yttrium aluminum garnet (YAG), W atom occupying an Y lattice site by DD-RSH-CAM => transition level ε(0/-) measured from the VBM 7.04 eV, transition level ε(0/-) measured down from the CBM 1.10 eV
Mg3Rb4H10 [Cmce], Cu atom occupying a Mg lattice site, site 8f at 0 0.12 0.84 by r2SCAN with HSE06 band edges (remark: further charges may be stable) => ZPL (h⁺ capture at q = 0) 2.35 eV, structural relaxation energy after a defect of charge 0 captures a hole 1.58 eV, mean phonon energy of the q → q + 1 hole-capture transition with q = 0 97 meV, ΔE_b (classical, nonradiative hole capture, q = 0) 0.10 eV
4H-silicon carbide, Sn atom occupying a C lattice site, site 2b at 1/3 2/3 0.44 by r2SCAN with HSE06 band edges => luminescence band width at 300 K for capture of an electron by the defect with charge +1 0.40 eV
W2O13P3 (001) surface [P-1], terminated by O over O and WO2, from the bulk band edges by HSE06 hybrid DFT => EA 6.7 eV
ordered Hg0.25Cd0.75Te (110) surface [I-42m], terminated by Cd2Te2 over HgCdTe2, from the bulk band edges by r2SCAN+rVV10 => ionization potential (IP) 5.4 eV
NbTi2Si6 (010) surface [C222], terminated by half a plane of Nb over 2 Si by r2SCAN meta-GGA => tensile surface stress τ averaged over in-plane directions 0.9 N/m
ZnFeSc2C (110) surface [P4/mmm], terminated by half a plane of Sc over FeZnC by r2SCAN meta-GGA => surface formation energy 2.2 J/m²
LaPtAl [Pnma], (001) surface, ending in Al over Pt by r2SCAN meta-GGA => vertical relaxation of surface aluminum (negative towards the centre of the slab) -0.14 angstrom
Zn2AlO2N [Cmc21], N on O's site by r2SCAN with HSE06 band edges => zero-phonon line for electron capture in charge state 0 1.81 eV, relaxation energy for electron capture in charge state 0 0.51 eV, mean phonon energy E_ph for capture of an electron by the 0 charge state 65 meV, lower limit of the Huang-Rhys parameter for electron capture at q = 0 7.8, classical barrier for nonradiative electron capture in the 0 charge state 0.84 eV, emission maximum assuming radiative electron capture by a center of charge 0 1.31 eV
V2Se (201) surface [C2/m], terminated by Se over V and V by r2SCAN meta-GGA => surface formation energy 1.1 J/m²
langasite-type NbAl3Ca3Si2O14, Ti atom occupying an Al lattice site by r2SCAN with HSE06 band edges => ZPL (h⁺ capture at q = 0) 4.45 eV, structural relaxation energy after a defect of charge 0 captures a hole 1.12 eV, mean phonon energy of the q → q + 1 hole-capture transition with q = 0 75 meV, Huang–Rhys factor (lower bound) for hole capture in the 0 charge state 14.9, ΔE_b (classical, nonradiative hole capture, q = 0) 2.48 eV, free-to-bound emission peak (radiative hole capture, initial q = 0) 3.33 eV
Sr6YAlB6O18 [R-3], La atom occupying a Sr lattice site by HSE06 hybrid DFT => transition level ε(+/-) measured from the VBM 5.69 eV, transition level ε(+/-) measured down from the CBM 1.13 eV, transition level ε(-/3-) measured from the VBM 6.37 eV, transition level ε(-/3-) measured down from the CBM 0.45 eV
MgZn3Se4 [P-43m], interstitial H, in the growth that favours it most by r2SCAN with HSE06 band edges => defect formation energy ΔH_D,q (q = +1, E_F = E_V) 0.57 eV, defect formation energy ΔH_D,q (q = -1, E_F = E_V) 4.03 eV
In3Rh4Sc (101) surface [I4/mmm], terminated by Rh over In, Rh, In, Rh and Sc by r2SCAN meta-GGA => E_vac − E_F 4.6 eV
NpGeBr6 [C2/m] by r2SCAN+rVV10 => formation enthalpy -1.2 eV/atom
CrSc2C3 (010) surface [Pbam], terminated by C over Sc by r2SCAN meta-GGA => surface formation energy 2.2 J/m²
chalcopyrite In0.5Ga0.5Sb (110) surface, terminated by Sb over InGa, from the bulk band edges by r2SCAN+rVV10 => EA 4.4 eV
BaCuScS3 [Cmcm], (011) surface, ending in Cu over 2 S, from the bulk band edges by r2SCAN meta-GGA => ionization potential (IP) 5.1 eV
Ag4La3Si4 (100) surface [Immm], terminated by Ag4La3Si4 over Ag4La3Si4 by r2SCAN meta-GGA => surface formation energy 1.4 J/m²
defect chalcopyrite zinc thiogallate [I-4], Al atom occupying a Zn lattice site by r2SCAN with HSE06 band edges => number of unpaired electrons per defect of charge +1 0.00, number of unpaired electrons per defect of charge 0 1, number of unpaired electrons per defect of charge -1 0.00
cadmium telluride, Te antisite on the Cd site, in the growth that favours it most by r2SCAN+rVV10 with HSE06 band edges => midgap formation energy 1.46 eV
yttrium fluoride [P63/m], missing F atom by r2SCAN with HSE06 band edges => emission linewidth at 300 K for hole capture by the 0 charge state 0.80 eV
Pb2K6O5 (12-2) surface [P-1], terminated by O over K6Pb2O4, from the bulk band edges by r2SCAN meta-GGA => ionization potential (IP) 3.3 eV
Te2Se (11-20) surface [R3m], terminated by Te2Se over Te2Se, from the bulk band edges by r2SCAN+rVV10 => ionization potential (IP) 5.1 eV